First-principles data

a-Al2O3 functionalized with OH at 7.2 groups/nm², F atom (in a molecule with no bond to the surface; bonded to S; F-S 1.55 Å; one of 2 alike) of intact adsorbed SF4, surface coverage 0.90 nm⁻² by r2SCAN on r2SCAN+rVV10 geometries (remark: one small patch, and a learned potential made the glass; the surface is metastable, as it has a lower form; partly dissociated, with a bond stretched by over 18%; at best metastable, as a reacted form is lower) → Bader charge of F (ground state) -0.66 e